First-principles data

* Ga on As's site near the interface of Al2O3 on cation-terminated In0.5Ga0.5As(001), 4.7 Å into the In0.5Ga0.5As from interface 2, the lower cation-terminated (001) face of In0.5Ga0.5As against Al2O3, at a site bonded to 2 Ga + 2 In: DFT-r2SCAN (remark: one site in one model; one charge is only metastable; the same calculation in HSE06 missed its lab check) energy of the -1/-2 transition level relative to the valence-band edge of In$_{0.5}$Ga$_{0.5}$As 0.52 eV